Computed values

ZnCaBa(100) slab [No. 107], 13.5 Å thick layer | vdW-DF3-opt2 | DOS near EF (about ±0.2 eV): 1.068 states/eV per atom
Al2Hf6N(111) slab [No. 225], 20.1 Å thick layer | r2SCAN+SOC | DOS near EF (about ±0.2 eV): 0.883 states/eV per atom
Au5Hf3(110) slab [No. 123], 7.4 Å thick layer | HSE06 | DOS near EF (about ±0.2 eV): 0.424 states/eV per atom
NiScMg, thin film exposing the (001) face, thickness: approx. 8 Å, indexing: ordered cell | MS-PBEl | DOS near EF (about ±0.2 eV): 0.873 states/eV per atom
SnAu3Ag(010) slab [No. 15], 14.8 Å thick layer | optB88-vdW | DOS near EF (about ±0.2 eV): 0.278 states/eV per atom
ScTa2Ga4, (101) film, about 13 Å thick (on the ordered crystal's own axes), with Al for the outermost Ga | r2SCAN | DOS near EF (about ±0.2 eV): 0.584 states/eV per atom
Zn2AgBa(11-20) slab [No. 160], 4.5 Å thick layer | r2SCAN+SOC | DOS near EF (about ±0.2 eV): 0.897 states/eV per atom
Ir3Si2(11-20) slab [No. 164], 6.0 Å thick layer | HSE12 | DOS near EF (about ±0.2 eV): 0.339 states/eV per atom
Ir2V(001) slab [No. 141], 11.5 Å thick layer | PBEsol | DOS near EF (about ±0.2 eV): 1.063 states/eV per atom | largest local spin magnetic moment μ_spin: 0.000 μ_B
In3Ru, thin film exposing the (100) face, ≈7 Å thick, In → Pb substitution at the outermost In sites | r2SCAN | DOS near EF (about ±0.2 eV): 0.749 states/eV per atom
MoHfSi(10-10) slab [No. 189], 18.2 Å thick layer | TASK | DOS near EF (about ±0.2 eV): 0.753 states/eV per atom
Sc2SnO2 [I4/mmm], (100) surface, 5.3 Å film | LDA | DOS near EF (about ±0.2 eV): 0.400 states/eV per atom
Ti4TaC5 [No. 87] | MS-B86bl | DOS near EF (about ±0.2 eV): 0.203 states/eV per atom
TaTiCN(11-20) slab [No. 160], 9.2 Å thick layer | optB88-vdW (remark: doubtful) | DOS near EF (about ±0.2 eV): 0.325 states/eV per atom
cerium antimonide (CeSb) [No. 225], (001) slab, 9.4 Å thick layer | optPBE-vdW | DOS near EF (about ±0.2 eV): 2.542 states/eV per atom | spin polarisation near the Fermi level: 88.34 % | largest local spin magnetic moment μ_spin: 0.863 μ_B
Sn2Ni3Sb(110) slab [No. 63], 5.9 Å thick layer | HSE06 | DOS near EF (about ±0.2 eV): 0.392 states/eV per atom